Task: estimate the HSE result for the F–Mg complex (F_O–Mg_Hf) in HfO2 [#29] (S = 1/2 center of charge 0 and roughly C1 symmetry, on the O site coordinated by 3 Hf at 2.10 Å on average) (remark: this charge is never the stable one; the electron may be partly the host's own).
Answer: sum of F atomic spin populations 0.00 electrons, sum of Hf atomic spin populations -0.03 electrons, sum of Mg atomic spin populations -0.01 electrons and sum of O atomic spin populations 1.03 electrons

Task: estimate the r2SCAN on HSE06 geometries result for F on O's site next to a vacancy of O in hexagonal La2O3 [P-3m1] (charge -1, spin 1, on the O site with 6 La at a mean 2.73 Å and the O site with 4 La at a mean 2.39 Å, about Cs symmetry).
Answer: sum of F atomic spin populations 0.03 electrons, sum of La atomic spin populations 1.33 electrons and sum of O atomic spin populations 0.64 electrons